First-principles data

PBEsol predicts that amorphous Ru35Zr65 (a-Ru35Zr65) (amorphized by a melt-quench cycle) (remark: not fully relaxed; a learned potential made the glass) has a typical distance from Ru to the nearest Ru of 2.97 Å, a typical distance from Ru to the nearest Zr of 2.59 Å and a typical distance from Zr to the nearest Zr of 3.03 Å.